r2SCAN+rVV10 gives one F atom on free-standing graphene with a trivacancy (remark: only between two bound sites, not for getting free; leaving the opening costs more) a ΔE_ZPE for permeation through the sheet, starting from the adsorption site of 0.00 eV.